Simulation summary

DFT (LDA) gives SnTiH$_{6}$ (Fm-3m, No. 225) a total magnetic moment per atom of 0.20 μB/atom.
Experimentally, unstrained Fe3C (cementite, Pnma) has a saturation moment per atom of 1.2 μB (291 K, average per Fe atom at 18 C). MS0 gives epsilon-Fe$_{3}$C (under biaxial strain of -0.75% in the (0001) plane) a total magnetic moment per atom of 1.60 μB/atom.
MS-B86bl predicts that EuPd$_{2}$Si$_{2}$ (P4/nmm, No. 129) has a total magnetic moment per atom of 1.37 μB/atom.
DFT (r2SCAN) predicts that FePt$_{3}$Ni$_{2}$ (Cmmm, No. 65) has a total magnetic moment per atom of 1.06 μB/atom.
DFT (r2SCAN) gives NbWFe$_{2}$Co$_{8}$ (P-4m2, No. 115) (under biaxial strain of +2.25% in the (100) plane) a total magnetic moment per atom of 1.38 μB/atom.
DFT (r2SCAN) predicts that Ta$_{2}$CrFeRu$_{2}$ (C2/m, No. 12) (remark: doubtful) has a total magnetic moment per atom of 0.20 μB/atom.
revTPSS predicts that NaCrS$_{2}$ (P-3m1, No. 164) has a total magnetic moment per atom of 0.75 μB/atom.
DFT (r2SCAN) gives MnFe2Ni (P4/mmm) (+1.6% biaxial strain in the (001) plane, other dimensions held) a total magnetic moment per atom of 2.52 μB/atom.
DFT (PBEsol) predicts that MnRu2Ga (R-3m) (+0.75% biaxial strain in the (10-10) plane) has a total magnetic moment per atom of 0.00 μB/atom.
v2-sregTM predicts that Mn$_{2}$AlAu (P4/mmm, No. 123) (same cell size and shape as Mn$_{2}$AlZn) has a total magnetic moment per atom of 1.32 μB/atom.
DFT (r2SCAN) predicts that W$_{2}$Fe$_{3}$P (P6$_{3}$/mmc, No. 194) has a total magnetic moment per atom of 1.24 μB/atom.
DFT (PBEsol) predicts that Nb$_{4}$W$_{2}$CoNi (R-3m, No. 166) (under biaxial strain of +1% in the (0001) plane) has a total magnetic moment per atom of 0.10 μB/atom.